r2SCAN predicts that tetragonal Pd2TaZn [P4/mmm, No. 123] has a formation energy of -0.45 eV/atom.
LDA gives YZn2Ge [P4/mmm] (+2.4% biaxial strain in the (001) plane, other dimensions held) a density of states within about 0.2 eV of the Fermi level of 0.287 states/eV per atom, a mean Fermi velocity of 8.924 10⁵ m/s, an energy relative to the unstrained cell of 15.61 meV/atom and a mean in-plane stress, positive in tension of 5.569 GPa.
PBEsol predicts that CN [Pnnm] (+1% uniaxial strain along [010]) has an energy relative to the unstrained cell of 0.871 meV/atom and a uniaxial stress, positive in tension of 4.522 GPa.
PBEsol predicts that rhombohedral ClSe3Tl [R3m, No. 160] has a volume of 29.9 Å³/atom.
PBEsol gives monoclinic Mg3O8SnZn3 [C2/m, No. 12] a formation energy of -1.95 eV/atom.
HSE06 predicts that orthorhombic Ca3S4Sn [Pmmm, No. 47] (lattice fixed to that of Ca3GeS4) has a theoretical band gap of 0.39 eV.
PBEsol predicts that monoclinic Sc2S3 (scandium(III) sulfide) [C2/m, No. 12] has a volume of 20.6 Å³/atom.
LDA predicts that rhombohedral Be2HgS4Zn [R3m, No. 160] (remark: doubtful: it includes the strain energy of another functional's geometry) has a formation energy of -0.77 eV/atom.
r2SCAN predicts that monoclinic KLi2RbTe4Zr [P2, No. 3] has a mean distance from Rb to its 18 nearest neighbours of 4.246 Å and a mean distance from K to its 18 nearest neighbours of 4.231 Å.
rVV10 gives rhombohedral HIOZr [R-3m, No. 166] (remark: without LO-TO splitting) a highest zone-center phonon of 1192 cm-1.
PET-OMat-S+D3(BJ) (machine-learned potential) predicts that delafossite silver aluminate [R-3m, No. 166] (shear strain of +4.5% between the [0001] and [11-20] directions) has an energy relative to the unstrained cell of 1.346 meV/atom and a shear stress of 0.921 GPa.
HSE06 gives trigonal CoFeRe [P3m1, No. 156] a theoretical band gap of 0.00 eV.